According to r²SCAN, Sc3BiO7 (Cmcm) (on the lattice of Y3BiO7) has an average electron effective mass of 0.70 m_e.